First-principles data

a free-standing (001) film of 12 cation layers cut from monoclinic (P21/c) ZrO2, bare by r2SCAN+rVV10 (remark: not checked against measurements) → tensile (+) or compressive (−) surface stress along the cell's 5.13 Å axis 2.84 N/m, surface stress σ$_{s}$ perpendicular to the 5.13 Å cell vector (negative if compressive) 4.30 N/m, magnitude of the surface shear stress along the 5.13 Å cell edge 5.23 N/m